Calculated properties

crystal; case; functional; remark; per-cell infrared absorption intensity for light polarized normal to the surface [km/mol]
hydroxylated α-cristobalite SiO2(101) (single silanols, 4.9 OH/nm²); "band of the O-C stretch of CH3 bonded to O (mixed with the Hf-O stretch of O bonded to C and Hf; the highest in wavenumber of 3 such; one mode per cell) at the reacting site before the step O-Hf(OMe)3* → O-HfH(OMe)2* + H2C=O (earlier: Hf(OMe)4 monomer binds at O-H and loses OMe as MeOH), 1.6 nm² per periodic cell"; GGA-PBEsol; not checked against measurements; 170